Calculated properties

dissociation of adsorbed Si3H8 into adsorbed SiH3SiH2 and SiH3 on Si-terminated Mo3Si(110) with 8.9 preadsorbed Cl atoms per nm², slab area 1.35 × 10⁻¹⁴ cm² per cell by harmonic transition-state theory on RPBE//rev-vdW-DF2 (remark: the layer rearranges into a higher form than its reference, and a lower one may exist; DFT didn't follow the whole path; the reactant is unbound in this method, so this means little) → log10 of the forward rate constant in s⁻¹ (200 °C) -32.3, log10 of the forward rate constant in s⁻¹ (300 °C) -25.0, log10 of the forward rate constant in s⁻¹ (400 °C) -19.9
reaction IrCp(CO)2* + O* → Ir(CO)2* + cyclo[CH(O)CHCHCHCH]* on Ir(111) precovered with 7.4 O per nm², slab area 1.61 × 10⁻¹⁴ cm² per cell by harmonic transition-state theory on RPBE//rev-vdW-DF2 (remark: the barrier may be far too high, as the path may not begin at the reactant's lowest pose; the barrier may be too low, as DFT didn't follow the whole path; a lower path may have been missed; DFT didn't follow the whole path; may be too fast, as any rise to the separated fragments isn't counted) → log10 of the forward rate constant in s⁻¹ (200 °C, per site at unit coverages) -16.4, log10 of the forward rate constant in s⁻¹ (300 °C, per site at unit coverages) -11.2, log10 of the forward rate constant in s⁻¹ (400 °C, per site at unit coverages) -7.6
reaction TiCpCl3* → Ti(cyclo[CCHCHCHCH])Cl3* + H* on Si-terminated C54-TiSi2(111) precovered with 3.7 N(CH3)2 per nm², slab area 1.36 × 10⁻¹⁴ cm² per cell by harmonic transition-state theory on optB88-vdW//rev-vdW-DF2 (remark: the same calculation in rev-vdW-DF2 missed its lab check on clean surfaces' barriers; the layer rearranges into a higher form than its reference, and a lower one may exist; may be too fast, as any rise to the separated fragments isn't counted) → log10 of the forward rate constant in s⁻¹ (200 °C) -7.9, log10 of the forward rate constant in s⁻¹ (300 °C) -4.4, log10 of the forward rate constant in s⁻¹ (400 °C) -2.0, log10 of the reaction probability per collision from the gas (300 °C, if the layer doesn't block it) -14.0
Al(CH3CH(CH2)CH3)3* → Al(CH3CH(CH2)CH3)2* + CH3CH(CH2)CH3* on Al/Ni-terminated NiAl(110) with 1.8 CH2CHCH2 nm⁻² preadsorbed, slab area 1.64 × 10⁻¹⁴ cm² per cell by harmonic transition-state theory on optB88-vdW//rev-vdW-DF2 (remark: the same calculation in rev-vdW-DF2 missed its lab check on clean surfaces' barriers; the barrier may be too high, as the path starts above the reactants' lowest state; the saddle has no imaginary mode on a rigid slab; the layer rearranges into a higher form than its reference, and a lower one may exist; may be too fast, as any rise to the separated fragments isn't counted) → log10 of the forward rate constant in s⁻¹ (200 °C) 5.1, log10 of the forward rate constant in s⁻¹ (300 °C) 6.2, log10 of the forward rate constant in s⁻¹ (400 °C) 7.0
bond-breaking step CCHCHCC* → CHCHC* + C2* on η2-CuAl(001) (b < c < a) terminated in Al/Cu by harmonic transition-state theory on optB88-vdW//rev-vdW-DF2 (remark: the same calculation in rev-vdW-DF2 missed its lab check on barriers) → log10 of the forward rate constant in s⁻¹ (200 °C) -5.4, log10 of the forward rate constant in s⁻¹ (300 °C) -2.3, log10 of the forward rate constant in s⁻¹ (400 °C) -0.1, log10 of the backward rate constant in s⁻¹ (300 °C, per site at unit coverages) 7.6
the reaction CHCCHCHCHCCH* + O* → CHCCHCHCHCC* + OH* on Rh(100) by harmonic transition-state theory on r²SCAN+rVV10//rev-vdW-DF2 (remark: the same calculation in rev-vdW-DF2 missed its lab check on barriers) → log10 of the forward rate constant in s⁻¹ (200 °C, per site at unit coverages) -1.3, log10 of the forward rate constant in s⁻¹ (300 °C, per site at unit coverages) 1.1, log10 of the forward rate constant in s⁻¹ (400 °C, per site at unit coverages) 2.9, log10 of the backward rate constant in s⁻¹ (300 °C, per site at unit coverages) 2.6
NH3* → NH2* + H* on I-precovered Al/Co-terminated CoAl(110) (3.3 I/nm²), slab area 0.91 × 10⁻¹⁴ cm² per cell by harmonic transition-state theory on optB88-vdW//rev-vdW-DF2 (remark: the same calculation in rev-vdW-DF2 missed its lab check on clean surfaces' barriers) → log10 of the forward rate constant in s⁻¹ (200 °C) 4.3, log10 of the forward rate constant in s⁻¹ (300 °C) 5.7, log10 of the forward rate constant in s⁻¹ (400 °C) 6.8, log10 of the backward rate constant in s⁻¹ (300 °C, per site at unit coverages) 0.4
HN(CH3)2* → CH3NHCH2* + H* on Co/Si-terminated CoSi2(110) by harmonic transition-state theory on rev-vdW-DF2 (remark: this method missed its lab check on barriers) → log10 of the forward rate constant in s⁻¹ (200 °C) 3.6, log10 of the forward rate constant in s⁻¹ (300 °C) 5.1, log10 of the forward rate constant in s⁻¹ (400 °C) 6.2, log10 of the backward rate constant in s⁻¹ (300 °C, per site at unit coverages) 4.2, log10 of the reaction probability per collision from the gas (300 °C) -2.0
SiH3N(CH3)2* → N(CH3)2* + SiH3* step on Si-terminated tetragonal-phase WSi2(112) at an O pre-coverage of 12.9 nm⁻², slab area 1.24 × 10⁻¹⁴ cm² per cell by harmonic transition-state theory on rev-vdW-DF2 (remark: this method missed its lab check on clean surfaces' barriers; the surface itself rearranges; may include a further rebuilding of the surface; may be too fast, as any rise to the separated fragments isn't counted) → log10 of the forward rate constant in s⁻¹ (200 °C) -5.3, log10 of the forward rate constant in s⁻¹ (300 °C) -2.1, log10 of the forward rate constant in s⁻¹ (400 °C) 0.2, log10 of the reaction probability per collision from the gas (300 °C, if the layer doesn't block it) -9.1
bond-breaking step CH3CH(CH3)OH* → CH3CH(CH2)OH* + hydrogen adatom on molybdenum (110) with a preadsorbed C6H6 density of 1.7 nm⁻², slab area 1.75 × 10⁻¹⁴ cm² per cell by harmonic transition-state theory on rev-vdW-DF2 (remark: this method missed its lab check on clean surfaces' barriers; may be too fast, as any rise to the separated fragments isn't counted) → log10 of the forward rate constant in s⁻¹ (200 °C) 4.0, log10 of the forward rate constant in s⁻¹ (300 °C) 5.4, log10 of the forward rate constant in s⁻¹ (400 °C) 6.5
reaction H2* → 2 H* on Ru(10-15) precovered with 3.0 tmm per nm², 1.35 nm² cell, tmm: trimethylenemethane by harmonic transition-state theory on rev-vdW-DF2 (remark: this method missed its lab check on clean surfaces' barriers; the search may have missed a lower arrangement of the layer; no saddle was found on the path) → log10 of the forward rate constant in s⁻¹ (200 °C) 12.6, log10 of the forward rate constant in s⁻¹ (300 °C) 12.8, log10 of the forward rate constant in s⁻¹ (400 °C) 13.0, log10 of the backward rate constant in s⁻¹ (300 °C, per site at unit coverages) 7.7, log10 of the reaction probability per collision from the gas (300 °C, if the layer doesn't block it) -0.1
scission of C2H5* into CH3* and CH2* on Al-terminated ZrAl3 (110) in the D0₂₃ (ZrAl3-type) structure by harmonic transition-state theory on optB88-vdW//rev-vdW-DF2 (remark: the same calculation in rev-vdW-DF2 missed its lab check on barriers) → log10 of the forward rate constant in s⁻¹ (200 °C) -5.0, log10 of the forward rate constant in s⁻¹ (300 °C) -1.8, log10 of the forward rate constant in s⁻¹ (400 °C) 0.5, log10 of the backward rate constant in s⁻¹ (300 °C, per site at unit coverages) -5.8
CH2NC(CH3)NCH* → CHNC(CH3)NCH* + H* on Al/Ru-terminated RuAl(110) by harmonic transition-state theory on r²SCAN+rVV10//rev-vdW-DF2 (remark: the same calculation in rev-vdW-DF2 missed its lab check on barriers; the slab's lower magnetic state isn't used) → log10 of the forward rate constant in s⁻¹ (200 °C) 12.5, log10 of the forward rate constant in s⁻¹ (300 °C) 12.6, log10 of the forward rate constant in s⁻¹ (400 °C) 12.7, log10 of the backward rate constant in s⁻¹ (300 °C, per site at unit coverages) 7.4
CCHCH2CHCCHCHCO(ads) → CHCHCCHCH2CHC(ads) + CO(ads) on Pt(111) by harmonic transition-state theory on r²SCAN+rVV10//rev-vdW-DF2 (remark: the same calculation in rev-vdW-DF2 missed its lab check on barriers) → log10 of the forward rate constant in s⁻¹ (200 °C) 5.0, log10 of the forward rate constant in s⁻¹ (300 °C) 6.6, log10 of the forward rate constant in s⁻¹ (400 °C) 7.7, log10 of the backward rate constant in s⁻¹ (300 °C, per site at unit coverages) -0.8
Hf(NH3)Br3* → Hf(NH2)Br3* + H* on Hf/N-terminated HfN(100) by harmonic transition-state theory on r²SCAN+rVV10//rev-vdW-DF2 (remark: the same calculation in rev-vdW-DF2 missed its lab check on barriers; the barrier may be too low, as DFT didn't follow the whole path) → log10 of the forward rate constant in s⁻¹ (200 °C) 10.9, log10 of the forward rate constant in s⁻¹ (300 °C) 11.1, log10 of the forward rate constant in s⁻¹ (400 °C) 11.3, log10 of the backward rate constant in s⁻¹ (300 °C, per site at unit coverages) -6.4
dissociation of adsorbed SiClI into SiI* and Cl* on Si-terminated Mo5Si3(110) by harmonic transition-state theory on RPBE//rev-vdW-DF2 → log10 of the forward rate constant in s⁻¹ (200 °C) 3.8, log10 of the forward rate constant in s⁻¹ (300 °C) 5.3, log10 of the forward rate constant in s⁻¹ (400 °C) 6.4, log10 of the backward rate constant in s⁻¹ (300 °C, per site at unit coverages) 3.1